First-principles data

Q: What does r2SCAN+rVV10 give for Ca5Sb3 [#193]?
A: The largest atomic moment is 0.07 μB, the magnetisation is 0.05 T, the size of the spin polarisation at Fermi level is 22 % and the lead of parallel spins over the best other order is 35 meV per magnetic atom.

Task: estimate the rev-vdW-DF2 result for Ge2H3I3 [#1].
Answer: formation energy -0.09 eV/atom

Task: estimate the r2SCAN+U result for Cu2WO4 [I41/a].
Answer: formation energy -1.31 eV/atom

Q: What does r2SCAN+rVV10 give for Br11Cu4Rb4 [#123]?
A: The net magnetic moment is 0.02 μB/atom.

Task: estimate the r2SCAN+rVV10 result for Cl6K2Pb [#14] (metal: Li).
Answer: reduction limit against Li 3.87 V and capacity for Li of the first step of reduction 108 mAh/g

Task: estimate the DFT-PBE result for Cs5GdS4 [I-4].
Answer: formation energy -1.32 eV/atom

Q: What does DD-r2SCANH with spin-orbit coupling give for Ba2O7Pb2Sr [#9]?
A: The excess of the least direct gap over the band gap by DD-r2SCANH is 0.00 eV.

Q: What does r2SCAN+rVV10 give for InNbMo2S6 [P-62m]?
A: The formation energy is -1.00 eV/atom.